{"formula": "rutile TiO2 with 2 Sc for Ti and 1 O vacancy in 8 formula units", "case": "lowest arrangement found, (110) film clamped to the lattice of SnO2, space group Cm, the ideal rutile cell's axes a ≤ b, single domain at 0 K and fixed strain", "xc": "LDA", "remark": "the same calculation in r2SCAN+rVV10 missed its lab check; for one orientation of the dopants; undoped rutile TiO2 comes out much too soft", "smallest principal component of the static permittivity tensor": 27.7, "intermediate principal value of the static permittivity tensor": 71.7, "static relative permittivity εr (maximum principal value)": 80.0}
{"formula": "H-transfer step from adsorbed CH₂C(C)O to the Mo(110) surface, CH₂C(C)O* → CHC(C)O* + H*", "xc": "RPBE//rev-vdW-DF2", "activation energy from the adsorbed reactant [eV]": 1.14}
{"formula": "initially bare wurtzite ZnO(10-10) after substituting 2 F for each of 8.9 O per nm²", "case": "reaction O(surface) + 2 HF(g) → 2 F(surface) + H2O(g), 1.34 nm² cell", "xc": "r2SCAN+rVV10", "remark": "not checked against measurements", "mean energy change of the reaction on going from zero to this coverage [eV]": -1.59, "mean ΔE_rxn from 6.0 nm⁻² up to this coverage [eV]": -1.29}
{"formula": "α-quartz silica", "case": "Hᵢ–N_O pair, charge 0, atom: N with 1 H at 1.02 Å and 2 Si at 1.69 to 1.70 Å, part of the defect", "xc": "HSE06 ΔSCF on r2SCAN geometries", "remark": "such values missed their lab check", "ΔEB(N 1s) relative to N_O (q = -1) [eV]": 3.73}
{"formula": "Al-doped HfO₂/SiO₂ bilayer on the Si(001) substrate", "case": "Si atom (bonded to 4 O at 1.61 to 1.62 Å; 2.9 Å into the amorphous SiO2 from the SiO2/HfO2 interface nearest the channel's upper face) in a stack", "xc": "PBEsol ΔSCF on HSE06 geometries", "remark": "atoms' shifts narrowly missed their lab check; one small model of the interface; the frozen core made Si's shifts 12% too large in test molecules; includes this model's interface dipole", "ΔEB(Si 2p) referenced to the average line position inside the silicon [eV]": 3.23, "initial-state component of the Si 2p chemical shift from the mean peak position inside the silicon [eV]": 1.20, "total minus initial-state Si 2p core-level shift (both relative to the mean line inside the Si) [eV]": 2.03}
{"formula": "dissociative ionization of gas-phase NbBr₃ by electron impact to give NbBr₂⁺ + Br + 2e⁻", "xc": "ωB97M-V//ωB97X-D3(BJ)", "remark": "not checked against measurements", "thermochemical threshold at 0 K [eV]": 11.51}
{"formula": "OH-terminated β-Ga₂O₃(010) (5.8 terminal and 5.8 bridging groups per nm²) after exchange of 2.9 OH groups per nm² for chlorine", "case": "1.37 nm² cell", "xc": "HSE06//r2SCAN+rVV10", "HOMO level of the slab's upper half relative to vacuum [eV]": -8.66, "lowest unoccupied state in the upper half of the slab, referenced to the vacuum level [eV]": -3.98}
{"formula": "the gas-phase dissociation SnF3(OH) → SnF2(OH) + F", "xc": "r2SCAN-D4//ωB97X-D3(BJ)", "remark": "not checked against measurements", "BDE(0 K) [eV]": 4.53}
{"formula": "am-InGaZnO₄", "case": "O atom (bonded to 2 In and 1 Zn; 3.97 Å from the defect) at interstitial H (charge -1; as a hydroxyl; nearest metals Ga at 2.6 Å, Zn at 2.6 Å, Zn at 2.8 Å, In at 2.9 Å and In at 3.1 Å)", "xc": "LAK on r2SCAN geometries", "remark": "such values missed their lab check; a learned potential made the glass; metals trap two of the electrons, and in HSE06 such forms are almost never as stable as charge +1", "electric quadrupole coupling constant C_Q of the O-17 nucleus [MHz]": 4.98}
{"formula": "Si dangling bond (backed by two N and one O) near the interface of SiO2 on Si3N4", "case": "0.7 Å into the amorphous Si3N4 from interface 2, total charge 0, reaction: Si-H → bare Si + H on a nearby anion", "xc": "r2SCAN + transition-state theory with a kT/h prefactor", "remark": "one path at one site in one model; more than one step, with one saddle converged; not checked against measurements", "log10(kf/s⁻¹) with zero-point energy correction at 125 °C": -15.6, "log10(kf/s⁻¹) with zero-point energy correction at 400 °C": -3.7, "log10(k_rev/s⁻¹) with zero-point energy correction at 125 °C": -6.6, "log10(k_rev/s⁻¹) with zero-point energy correction at 400 °C": 1.6}
{"formula": "H-terminated Si₀.₅Ge₀.₅(100)-(2×1) (one H per dimer atom) after adsorption of 3.3 O atoms/nm²", "case": "reaction 1/2 O2(g) → O(surface), 1.23 nm² cell", "xc": "r2SCAN+rVV10", "remark": "this method missed its lab check on metals; a rebuilt layer, which a real surface needn't reach; one random arrangement of the alloy", "mean energy change of the reaction on going from zero to this coverage [eV]": -3.86, "mean ΔE_rxn from 1.6 nm⁻² up to this coverage [eV]": -4.03}
{"formula": "C2H2 adsorbed on Si(100)-(2×1), with one Cl on each dimer atom", "case": "coverage 0.85 per nm², intact", "xc": "r2SCAN+rVV10", "remark": "at best metastable, as a reacted form is lower in r2SCAN+rVV10", "energy cost of deforming the surface to its adsorbed geometry [eV]": 0.00, "adsorbate deformation energy [eV]": 0.00, "interaction energy between the distorted adsorbate and distorted surface [eV]": -0.15, "ΔEc,nl on adsorption (nonlocal dispersion term) [eV]": -0.09, "ΔZPVE upon adsorption [eV]": 0.02, "top harmonic vibrational wavenumber of the adsorbate [cm-1]": 3509}
{"formula": "Ag", "sg": "Fm-3m", "case": "free-standing 0.44 nm thick (110) film, 3 atomic layers", "xc": "r2SCAN", "relaxed interlayer distance between layers 1 and 2 from the top [angstrom]": 1.387, "relaxed interlayer distance between layers 2 and 3 from the top [angstrom]": 1.387}
{"formula": "LuPd₂Ge", "sg": "Pnma", "case": "r2SCAN structure, axes c < b < a", "xc": "HSE06 + Boltzmann transport with a constant relaxation time", "remark": "the same calculation in r2SCAN missed its lab check on Hall coefficients for a constant mean free path", "ordinary RH at 295 K (H ∥ a, low-field limit, negative if electron-like) [×10⁻¹⁰ m³/C]": -12.7, "ordinary low-field Hall coefficient RH for B ∥ b at 295 K (negative for electrons) [×10⁻¹⁰ m³/C]": -6.66, "low-field ordinary RH (295 K, H ∥ c) [×10⁻¹⁰ m³/C]": -9.75, "directionally averaged low-field Hall coefficient R0 at T = 295 K [×10⁻¹⁰ m³/C]": -9.71}
{"formula": "beta-Si₃N₄ (0001) surface, 6.0 NH₂/nm² + 6.0 NH/nm²", "case": "reaction N-H* + SiH3(NSi2H6) → N-SiH2(NSi2H6)* + H2 (first ligand exchange), 1.50 nm² cell", "xc": "r2SCAN+rVV10", "remark": "not checked against measurements", "adsorption energy of the reactant before it reacts (negative values mean binding) [eV]": -0.48, "reaction energy ΔE, separated reactants → separated products [eV]": -0.78, "E(separated products, best site found) − E(separated reactants) [eV]": -0.97, "energy of reaction from isolated reactants to adsorbed products, before any product desorbs [eV]": -0.69}
{"formula": "Fd-3m silicon host with aluminum impurities at 3.12% occupancy of the Si site (1.5×10²¹ cm⁻³)", "case": "periodic array of neutral dopants, at the undoped r2SCAN lattice, no spin-orbit coupling", "xc": "TASK on r2SCAN geometries", "remark": "the same calculation in HSE06 missed its lab check", "hole optical mass from rigid-band filling of the pure host to the same carrier concentration [mₑ]": 0.362, "bare plasma frequency ωp of the pristine host under rigid-band p-type doping to the same carrier density [eV]": 2.43}
{"formula": "amorphous oxide of In and Zn in the atomic ratio 1:1", "case": "O atom (bonded to 3 In and 2 Zn at 1.98 to 2.57 Å), defect-free, quenched sample 3", "xc": "HSE06 on r2SCAN geometries", "remark": "such values missed their lab check; a learned potential made the glass", "electric quadrupole coupling constant C_Q of the O-17 nucleus [MHz]": -3.29}
{"formula": "interstitial H near the interface of Al2O3 on Al0.25Ga0.75N(0001)", "case": "2.4 Å into the amorphous Al2O3 from interface 1, the Ga face, (0001), of Al0.25Ga0.75N against Al2O3, bonded to 1 O at charge +1, bonded to 3 Al at charge -1", "xc": "HSE06", "remark": "one site in one model; shallow levels aren't counted; its depth differs with its charge", "charge state with minimum formation energy at the Al₀.₂₅Ga₀.₇₅N VBM [e]": 1, "q (EF at Al₀.₂₅Ga₀.₇₅N CBM) [e]": -1}
{"formula": "a-InGaZnO (In:Ga:Zn = 2:1:2)", "case": "In atom (bonded to 6 O at 2.12 to 2.37 Å), defect-free, quenched sample 4", "xc": "r2SCAN", "remark": "such values missed their lab check, which had only other elements; a learned potential made the glass", "C_Q(¹¹⁵In) [MHz]": 252, "η (EFG)": 0.75}
{"formula": "aqueous conversion of [Cu(NH3)4(H2O)2]²⁺ (octahedral, doublet) to [Cu(NH3)4]²⁺ (square planar, doublet)", "case": "balanced by liquid water", "xc": "LC-ωPBE-D3(BJ)/SMD//B3LYP-D4 with no outer waters", "remark": "not checked against measurements", "ΔG°(25 °C) [kJ mol⁻¹]": -5.2}
{"formula": "boron nitride", "sg": "F-43m", "case": "Hᵢ–Va_B pair, charge -2, atom: N with 3 B at 1.47 to 1.48 Å, 1.7 Å from the defect", "xc": "r2SCAN ΔSCF", "remark": "such values missed their lab check", "binding-energy shift of the N 1s photoemission peak from its position in the defect-free material [eV]": -3.45, "initial-state contribution to the N 1s core-level shift relative to the perfect crystal [eV]": -3.61, "final-state contribution to the N 1s core-level shift relative to the perfect crystal [eV]": 0.16}
{"formula": "bare W(110) surface versus an amorphous Si₃N₄ surface with 4.3 NH₂ per nm² and 4.3 NH per nm²", "case": "initial uptake of Hf(NO3)4 after the inhibitor acetylacetone (enol) (100 Pa; a full layer wherever it stays), precursor at 10 Pa", "xc": "transition-state theory on r2SCAN+rVV10 (no better than guessing on published processes)", "remark": "this method missed its lab check on sticking probabilities; first steps on ideal surfaces, not a film's selectivity; one patch of a glass that a learned potential made; the slab has a lower form; this approach missed its lab check on selectivity; uptake on Si3N4 may be too high; uptake on W(110) may be too high", "lg of the substrate-to-substrate uptake rate ratio, W(110) divided by Si₃N₄, T = 150 °C": 0.0, "lg of the substrate-to-substrate uptake rate ratio, W(110) divided by Si₃N₄, T = 250 °C": 0.7, "lg of the substrate-to-substrate uptake rate ratio, W(110) divided by Si₃N₄, T = 350 °C": 1.7}
{"formula": "zinc-blende InP", "sg": "F-43m", "case": "interstitial Al, charge +3", "xc": "HSE06", "direction-independent on-site spring constant k of aluminum [eV/Å²]": 7.9}
{"formula": "heavily C-doped Si₃Ge (P-4m2) with 6.25% substitution on the Ge sublattice (7.5×10²⁰ cm⁻³)", "case": "ordered alloy, periodic array of neutral dopants, at the undoped r2SCAN lattice, no spin-orbit coupling", "xc": "HSE06 on r2SCAN geometries", "remark": "not checked against measurements", "VBM shift upon doping, with host-core alignment [eV]": -0.021, "Bloch character retained by the valence band edge [%]": 95, "carbon character of the valence band edge [%]": 1.4, "CBM energy of the doped crystal relative to the pristine CBM, after alignment at the host cores [eV]": 0.011, "conduction-band-edge spectral weight after doping [%]": 94, "C character at the bottom of the conduction band [%]": 1.2}